Calculated properties

crystal & space group & case & functional & remark & result \\
\hline
Ba2PbZr3O9 & #123 & under 5 GPa & LAK & doubtful & hole effective mass (harmonic mean over directions) 1.623 m₀ \\
BaCaTi2O6 & #225 & - & PBEsol+U & doubtful & hole effective mass (harmonic mean over directions) 1.116 m₀ \\
PbGeZrTiO6 & #25 & - & DFT-PBE & - & hole effective mass (harmonic mean over directions) 0.696 m₀ \\
WSSe & - & two-dimensional (2D) nanosheet & DFT-PBE & - & hole effective mass (harmonic mean over directions) 0.460 m₀ \\
YAlN2 & #187 & - & DFT-PBEsol & - & hole effective mass (harmonic mean over directions) 0.208 m₀; GH 53.21 GPa; aggregate Young's modulus Y (VRH) 143.1 GPa; stiffness matrix element C11 201.2 GPa; stiffness matrix element C12 170.3 GPa \\
MnO2 & P42nm & +0.5% uniaxial strain along [110] & DFT-PBE & doubtful & hole effective mass (harmonic mean over directions) 2.131 m₀ \\
BaSrTi2O6 & #107 & under +1.5% shear between [001] and [100] & DFT-PBEsol & doubtful & hole effective mass (harmonic mean over directions) 1.255 m₀ \\
YScIn2N4 & #25 & +0.8% [100] uniaxial strain & mBJ & doubtful & hole effective mass (harmonic mean over directions) 0.763 m₀ \\
HfZrSn2S8 & C2/m & - & GLLB-SC & - & hole effective mass (harmonic mean over directions) 0.792 m₀ \\
CdSc2O4 & #227 & - & DFT-PBE & doubtful & hole effective mass (harmonic mean over directions) 0.866 m₀ \\
MnBr2 & C2/m & -0.8% biaxial strain in the (001) plane & r2SCAN+rVV10 & doubtful & hole effective mass (harmonic mean over directions) 1.324 m₀ \\
In6TeSSe4 & #8 & - & optB88-vdW & - & hole effective mass (harmonic mean over directions) 0.259 m₀ \\
InGa2P3 & #156 & +0.5% (0001) biaxial strain & DFT-PBEsol & - & hole effective mass (harmonic mean over directions) 0.189 m₀; strain energy 0.495 meV atom⁻¹; mean biaxial stress (tension positive) 0.822 GPa \\
LaNaOS & #129 & - & DFT-PBEsol & - & hole effective mass (harmonic mean over directions) 0.749 m₀ \\
Cd3Zn3S4Se2 & #156 & -1% (0001) biaxial strain & DFT-PBE & - & hole effective mass (harmonic mean over directions) 0.395 m₀; strain energy 1.827 meV atom⁻¹; mean biaxial stress (tension positive) -1.029 GPa \\
YGa2Al3N6 & P3m1 & +3% biaxial strain in the (11-20) plane, other dimensions held & GLLB-SC & - & hole effective mass (harmonic mean over directions) 0.631 m₀ \\
Cd3SeTe2 & P3m1 & - & DFT-r2SCAN & - & hole effective mass (harmonic mean over directions) 0.261 m₀ \\
RbKNb2O6 & #123 & -1.6% [001] uniaxial strain & TPSS & doubtful & hole effective mass (harmonic mean over directions) 1.431 m₀ \\
BaSrMn2O6 & #187 & - & DFT-PBE & not the ground state; doubtful: the gap is so narrow that the bands may be inverted & hole effective mass (harmonic mean over directions) 3.014 m₀ \\
GaLuO3 & #161 & - & mBJ & doubtful & hole effective mass (harmonic mean over directions) 7.135 m₀ \\
Mg2ZrGeO6 & #25 & - & DFT (LDA) & doubtful & hole effective mass (harmonic mean over directions) 1.436 m₀ \\
InGa2AlP4 & #6 & in the unit cell of InGa2AlAs4 & DFT-PBE & - & hole effective mass (harmonic mean over directions) 0.116 m₀ \\
Sr2HfSnO6 & C2/m & - & DFT-PBE & doubtful & hole effective mass (harmonic mean over directions) 2.078 m₀ \\
Pb3ZrTi2O9 & #65 & - & DFT (LDA) & - & hole effective mass (harmonic mean over directions) 0.444 m₀ \\
lanarkite (Pb2SO5) & - & - & LAK & doubtful & hole effective mass (harmonic mean over directions) 1.910 m₀ \\
ordered AlP0.875As0.125 & #8 & - & DFT-PBEsol & doubtful & hole effective mass (harmonic mean over directions) 0.310 m₀ \\
PtZrTiS6 & - & two-dimensional (2D) nanosheet, in the unit cell of HfZrTiS6 & DFT-PBE & - & hole effective mass (harmonic mean over directions) 0.488 m₀ \\
ordered Mg0.125Zn0.875O & #6 & +1.6% [010] uniaxial strain & r2SCAN+D3(BJ) & - & hole effective mass (harmonic mean over directions) 0.669 m₀ \\
ordered SnSe1.25S0.75 & #156 & - & vdW-DF-C09 & - & hole effective mass (harmonic mean over directions) 0.703 m₀ \\
tetragonal SrTiO3 & I4/mcm & -3% biaxial strain in the (001) plane, other dimensions held & DFT-PBE & doubtful & hole effective mass (harmonic mean over directions) 1.675 m₀ \\
YSc2AlN4 & #1 & P1 configuration, 58% heteroatomic pairs & rev-vdW-DF2 & - & hole effective mass (harmonic mean over directions) 0.598 m₀ \\
LaYAl2O6 & I-42m & - & AM05 & doubtful & hole effective mass (harmonic mean over directions) 1.108 m₀ \\